Crystal, Space group, System, Functional, Result
Ni1 Pd1, -, "(110)-cut slab, slab thickness ca. 9 Å, Miller indices {100} in the underlying cubic lattice, Cu substitution at the outermost Pd positions", DFT (PBEsol), average distance from each atom to its closest neighbor 2.491 Å; distance between the outermost atomic planes 7.285 Å; distance from a substituent to the closest unsubstituted atom of the slab 2.484 Å
CuSe2, Pa-3, "(001) surface, 6.1 Å film", DFT (PBEsol), average distance from each atom to its closest neighbor 2.412 Å; film thickness (nucleus to nucleus) 4.430 Å; shortest interatomic distance 2.397 Å
In1 O3 V1, Pnma, "(001) slab, film thickness 10.4 Å", DFT (PBEsol), average distance from each atom to its closest neighbor 1.958 Å; film thickness (nucleus to nucleus) 10.18 Å; shortest interatomic distance 1.784 Å
Hf1 O4 Sn1, Cmmm, "(010) slab, film thickness 10.2 Å", DFT (PBEsol), average distance from each atom to its closest neighbor 2.017 Å; film thickness (nucleus to nucleus) 9.516 Å; shortest interatomic distance 1.966 Å
trisilicon tetranitride (Si3N4), -, "(0001)-cut slab, about 7 Å thick, with antimony in place of the outermost nitrogen", DFT (PBE), average distance from each atom to its closest neighbor 1.805 Å; distance between the outermost atomic planes 8.659 Å; distance from a substituent to the closest unsubstituted atom of the slab 2.941 Å
Ga2 Se1 Te1, R-3m, "(11-20) slab, film thickness 7.9 Å", DFT (PBEsol), average distance from each atom to its closest neighbor 2.632 Å; film thickness (nucleus to nucleus) 6.927 Å; shortest interatomic distance 2.581 Å
Al1 In1 Se2, -, atomically thin sheet, DFT (PBEsol), average distance from each atom to its closest neighbor 2.504 Å; distance between the outermost atomic planes 5.303 Å; length of lattice vector a 3.847 Å; b-axis length 20.03 Å; mean nearest-neighbour (NN) distance of aluminum for a coordination number of 4 2.500 Å
Cd4 Te5 Zn1, Imm2, "(100) slab, film thickness 9.2 Å", DFT (PBE), average distance from each atom to its closest neighbor 2.748 Å; film thickness (nucleus to nucleus) 7.543 Å; shortest interatomic distance 2.622 Å
hafnium zirconate (HfZrO4), P21, "(100) slab, film thickness 5.0 Å", DFT (PBEsol), average distance from each atom to its closest neighbor 1.998 Å; film thickness (nucleus to nucleus) 4.188 Å; shortest interatomic distance 1.923 Å
Ti3CN2, Immm, "(001) surface, 9.0 Å film", DFT (PBEsol), average distance from each atom to its closest neighbor 2.055 Å; film thickness (nucleus to nucleus) 7.402 Å; shortest interatomic distance 2.011 Å
As3 B1 Ga1 In1, P3m1, "(11-20) slab, film thickness 5.9 Å", DFT (PBE), average distance from each atom to its closest neighbor 2.303 Å; film thickness (nucleus to nucleus) 4.807 Å; shortest interatomic distance 2.035 Å
MnP-type platinum monogermanide, Pnma, "(010) slab, film thickness 3.7 Å", DFT (PBEsol), average distance from each atom to its closest neighbor 2.532 Å; film thickness (nucleus to nucleus) 2.851 Å; shortest interatomic distance 2.532 Å
Ir1 Ru1, P-6m2, "(11-20) slab, film thickness 4.1 Å", DFT (PBEsol), average distance from each atom to its closest neighbor 2.470 Å; film thickness (nucleus to nucleus) 2.480 Å; shortest interatomic distance 2.437 Å
Al4 Cu1 Ir1, I422, "(100) slab, film thickness 9.1 Å", DFT (PBE), average distance from each atom to its closest neighbor 2.489 Å; film thickness (nucleus to nucleus) 7.939 Å; shortest interatomic distance 2.448 Å
cubic K2SiF6, Fm-3m, "(110) surface, 8.8 Å film", DFT (PBE), average distance from each atom to its closest neighbor 1.971 Å; film thickness (nucleus to nucleus) 8.116 Å; shortest interatomic distance 1.704 Å
InBAlAs3, Imm2, "(100) surface, 3.8 Å film", DFT (PBEsol), average distance from each atom to its closest neighbor 2.256 Å; film thickness (nucleus to nucleus) 3.685 Å; shortest interatomic distance 2.011 Å